We ran SevenNet-l3i5 (machine-learned potential) on perovskite SrIrO3 (Pnma) and found that its cell volume per atom is 12.7 Å3/atom.

When AgAuIn3PdY3 (P3) is calculated with DFT-r2SCAN, the electronic DOS in a window of about ±0.4 eV centered on the Fermi energy is 0.424 states/eV per atom.

We ran DFT-HSE06 on Mg2Pb5S4Se3 (R3m) and found that its calculated max. energy gap near EF is 0.816 eV and its calculated energy gap between occupied and unoccupied states is 0.816 eV.

When Hf replacing Nb (Hf_{Nb}) in niobium vanadium oxide (NbVO5) (Pmn21) (Hf doping level: 25%) is calculated with DFT-r2SCAN (remark: doubtful), the unit-cell parameter c is 12.35 Å.

We ran DFT-HSE06 on a neutral Y-on-Ni antisite in Y5NiPb3 (P63/mcm) (36-atom cell, from the pure elements) (remark: doubtful: it includes the strain energy of another functional's geometry) and found that its defect formation enthalpy ΔHf is 2.27 eV.

When ordered Cd0.75Zn0.25S0.75Se0.25 (Amm2) is calculated with AK13, the calculated max. energy gap near EF is 2.355 eV and the calculated energy gap between occupied and unoccupied states is 2.355 eV.

We ran DFT-PBEsol on neutral B in an interstitial position (B_{i}) in As3SSn4 (Cmmm) (32-atom cell, μi = μi(pure element)) and found that its defect formation enthalpy ΔHf is 1.72 eV.

We ran DFT-r2SCAN on a free-standing 2D crystal of niobium sulfide (NbS2) and found that its cell length a is 3.394 Å and its height difference Δz between the highest and lowest atoms is 3.039 Å.

When gadolinium palladium gallium silicide (GdPd2Ga2Si) (Cmmm) is calculated with DFT-PBEsol, the average distance from Si to its 8 nearest neighbors is 2.581 Å.

We ran DFT-PBEsol on the (001) surface of Pt3Ge2Si2 (C2/m) (14.9 Å film) and found that its work function is 4.63 eV.

When Br replacing O (BrO) in 2H-BaNiO3 (P63/mmc) (Br doping level: 2.78%) is calculated with DFT-HSE06, the calculated max. energy gap near EF is 1.363 eV, the calculated energy gap between occupied and unoccupied states is 0.860 eV, the total magnetization of the cell is 1 Bohr magnetons and the largest single-site spin moment (m_max) is 0.553 Bohr magnetons.

We ran DFT-HSE06 on the (1 1 0) facet of Mn-Co-Al compound MnCo4Al5 (P4/mmm) (slab thickness = 4.0 Å) (remark: doubtful) and found that its work function is 4.30 eV.

We ran TASK on the (1 0 1) facet of Ta-V-Mo compound TaV4Mo5 (P4/mmm) (slab thickness = 9.0 Å) and found that its electronic DOS in a window of about ±0.2 eV centered on the Fermi energy is 0.808 states/eV per atom.

When francium chromium selenide (Fr2CrSe2) (Ibam) is calculated with DFT-PBEsol, the cell length a is 7.452 Å, the b-axis length is 14.57 Å and the unit-cell parameter c is 6.699 Å.

We ran DFT-r2SCAN on the (1 1 0) facet of Ni-Cu-Al compound Ni5CuAl4 (P4/mmm) (slab thickness = 4.1 Å) and found that its work function is 4.77 eV.

We ran DFT-PBEsol on BaMg2Ag4Zn (R-3m) and found that its electronic DOS in a window of about ±0.4 eV centered on the Fermi energy is 0.429 states/eV per atom.

We ran DFT-PBEsol on Co replacing Cu (CoCu) in auricupride (AuCu3) (1 out of 24) and found that its substitution energy E_sub is 0.73 eV.

When C2Hf2NTa(11-20) (P3m1) (slab thickness = 6.4 Å) is calculated with HSE12s, the work function is 3.48 eV.

When Sr replacing Ru (SrRu) in Ru-Sn compound RuSn2 (I4/mcm) (1 out of 8) is calculated with DFT-PBEsol, the electronic DOS in a window of about ±0.4 eV centered on the Fermi energy is 0.523 states/eV per atom.

We ran DFT-r2SCAN on the neutral O vacancy (VO) (site 2 of 2) in As2O8ScY (I-4m2) (48-atom supercell) and found that its calculated max. energy gap near EF is 3.821 eV and its calculated energy gap between occupied and unoccupied states is 3.821 eV.

We ran PBEsol+DMFT on a neutral Co-on-Ir antisite in Sc2IrCo (Fm-3m) (32-atom cell) and found that its maximum long-time d-shell magnetic moment in the paramagnetic phase is 0.388 Bohr magnetons and its largest equal-time local magnetic moment of any d shell is 1.473 Bohr magnetons.

When Bi replacing vanadium (Bi_{V}) in tetragonal spinel O4V2Zn (1 out of 8) is calculated with DFT-HSE06, the electronic DOS in a window of about ±0.4 eV centered on the Fermi energy is 0.001 states/eV per atom, the total magnetization of the cell is 2 Bohr magnetons and the largest single-site spin moment (m_max) is 1.632 Bohr magnetons.

We ran vdW-DF2 on a free-standing 2D crystal of scandium iodide (ScI3) (R-3) (1-layer-thick film) and found that its ionization energy is 6.51 eV.

When undoped CSi (cubic, F-43m) is measured, the band gap is 2.39 eV (300 K). When Mg replacing Si (MgSi) in 3C-CSi (1 out of 27) is calculated with DFT-HSE06, the calculated max. energy gap near EF is 0.982 eV, the calculated energy gap between occupied and unoccupied states is 0.000 eV, the total magnetization of the cell is 2 Bohr magnetons and the largest single-site spin moment (m_max) is 0.219 Bohr magnetons.